Simulation summary

gas-phase dissociative electron attachment e⁻ + SeMe(OtBu) → SeMe⁻ + OtBu
functional: ωB97M-V//ωB97X-D3(BJ)
remark: not checked against measurements
thermodynamic threshold energy at 0 K: 0.60 eV